Q: What does DFT (LDA) give for Fe substituting for Ga (next to 1 As and 3 Sb) in InGa2SbAs2 (P3m1) (1 in 8) (remark: doubtful)?
A: The total spin moment per cell is 2.078 Bohr magnetons.

Task: estimate the PBE0@PBE result for a neutral O vacancy (V_O) (site 4 of 6) in MoZrHf2O8 (Amm2) (24-atom cell) (remark: doubtful).
Answer: total spin moment per cell 1.997 Bohr magnetons and largest atomic spin magnetic moment 2.203 Bohr magnetons